DFT results

r²SCAN run on tricalcium diborate (Pnnm) finished: r2SCAN band gap without spin-orbit coupling = 5.05 eV